DFT results

With hybrid DFT (HSE06), we obtain for NiCu5Sn2 [Pmm2] (remark: doubtful: it includes the strain energy of another functional's geometry) a formation energy of -0.07 eV/atom.
With hybrid DFT (HSE06), we obtain for CoNi2Ag3Sn6 [Pm] (remark: doubtful: it includes the strain energy of another functional's geometry) a formation energy of 0.15 eV/atom.
Calculations on Sr3Cu2Sn2 [Immm] with AM05 (remark: doubtful: it includes the strain energy of another functional's geometry) yield a formation energy of -0.36 eV/atom.
Calculations on Ti3Te4 [P63/m] with r2SCAN+SOC (remark: doubtful: it includes the strain energy of another functional's geometry) yield a formation energy of -0.85 eV/atom.
Calculations on C2H4N4 [Cc] with PET-MAD-S 1.6+D3(BJ) (machine-learned potential) yield a formation energy of 0.02 eV/atom.
Calculations on Hf4FeCu3 [P4/mmm] with optB88-vdW (remark: doubtful: it includes the strain energy of another functional's geometry) yield a formation energy of -0.17 eV/atom.
With DFT (r2SCAN), we obtain for Cd4IrAuIn2 [P-6m2] a formation energy of -0.15 eV/atom.
With WC, we obtain for PdAgCuS4 [Imma] (remark: doubtful: it includes the strain energy of another functional's geometry) a formation energy of -0.15 eV/atom.
Calculations on Y2Co2CSn2 [C2/m] with SOGGA (remark: doubtful: it includes the strain energy of another functional's geometry) yield a formation energy of -0.54 eV/atom.
Calculations on Ni3Al5 [C2/m] with DFT (r2SCAN) yield a formation energy of -0.44 eV/atom.
With PET-OMat-S (machine-learned potential), we obtain for Ru2V2CN3 [Cmmm] a formation energy of -0.03 eV/atom.
Calculations on Mo3ReSe4Te4 [Pm] with DFT (LDA) (remark: doubtful: it includes the strain energy of another functional's geometry) yield a formation energy of -0.36 eV/atom.
With BLYP, we obtain for Ti8Ru3Pd [P4/mmm] (remark: doubtful: it includes the strain energy of another functional's geometry) a formation energy of -0.49 eV/atom.
With DFT (r2SCAN), we obtain for LaSc3O6 [Imm2] a formation energy of -3.77 eV/atom.
Calculations on MoIrNi [P21/m] with DFT (LDA) (remark: doubtful: it includes the strain energy of another functional's geometry) yield a formation energy of -0.24 eV/atom.
With PBEsol+D3, we obtain for Ga2SiSe [I-42d] a formation energy of -0.22 eV/atom.
With hybrid DFT (HSE06), we obtain for ordered Sr0.5Ca0.5Te2 [P4/nbm] a formation energy of -1.24 eV/atom.
With r2SCAN+SOC, we obtain for Nb5Ag3 [Cmm2] (remark: doubtful: it includes the strain energy of another functional's geometry) a formation energy of 0.11 eV/atom.
Calculations on V2Pd3Zn [P4/mmm] with DFT-PBEsol yield a formation energy of -0.33 eV/atom.
With hybrid DFT (HSE06), we obtain for Mg2Sc6N [Fm-3m] a formation energy of -0.48 eV/atom.
With RPA@r2SCAN, we obtain for MgTiNi4 [F-43m] a formation energy of -0.28 eV/atom.
With DFT (r2SCAN), we obtain for BaK2GeSSe3 [P1] a formation energy of -1.36 eV/atom.
Calculations on Ir4Cu3Al [I4/mmm] with PET-OMAD-S (machine-learned potential) yield a formation energy of -0.02 eV/atom.
Calculations on Ba2Bi2Se7 [Imma] with DFT (r2SCAN) yield a formation energy of -0.90 eV/atom.
Calculations on LaIrSiP [P4/nmm] with PET-OMat-S (machine-learned potential) yield a formation energy of -1.19 eV/atom.
With PET-MAD-S 1.6 (machine-learned potential), we obtain for Pb6SSe2Te3 [C2/m] a formation energy of -0.59 eV/atom.
With DFT-PBEsol, we obtain for Cs3K2AuSb2 [R-3m] a formation energy of -0.48 eV/atom.
With TM, we obtain for wurtzite InAs [P63mc] a formation energy of -0.17 eV/atom. Experimentally, InAs (F-43m) has a formation enthalpy of -58.6 kJ/mol (298 K).
Calculations on C10H12P2O4 [P-1] with HSE06+D3(BJ) yield a formation energy of -0.26 eV/atom.
With DFT-PBEsol, we obtain for Bi4Se3 [C2/m] a formation energy of -0.25 eV/atom.
Calculations on ZrRhAl5 [P4/mmm] with DFT (LDA) yield a formation energy of -0.65 eV/atom.
With DFT (r2SCAN), we obtain for Ca4ZnTe4S [Immm] a formation energy of -1.61 eV/atom.